First-principles data

With r2SCAN, we obtain for YSc4N5 (#71) (under biaxial strain of +1.6% in the (001) plane, other dimensions fixed) a nearest-neighbor distance averaged over all atoms of 2.279 Å, a minimum first-shell distance around Sc of 2.257 Å and a largest Sc–ligand distance in the first coordination shell of 2.350 Å. Calculations on HfZr3O8 (#115) ([001] axis strained uniaxially by -1%) with PET-MAD-S 1.6 (machine-learned potential) yield a strain energy per atom of 1.029 meV per atom and a uniaxial tensile stress (negative in compression) of -2.990 GPa.